{"formula": "interstitial O atom at the asymmetric Σ75 interface joining (3 -4 0) and (2 -11 10) faces of fcc Rh grains, 52.2° misorientation", "case": "number 52 of 164 candidate sites, most stable first, ranked by a machine-learned force field, solute areal density 0.92 nm⁻²", "xc": "DFT (r2SCAN)", "remark": "the solute changed the boundary's structure", "minimum O-Rh distance [angstrom]": 2.00, "QTAIM (Bader) atomic charge of the O solute [e]": -0.86, "Voronoi cell volume of the O solute [Å³]": 12.8}